DFT results

In4SnBi4 (I4/m), (301) surface by r2SCAN (remark: on (301), C nearest to Sn, O to In) -> activation barrier Ea for dissociative adsorption of CO2(g) calculated with the r2SCAN functional 1.429 eV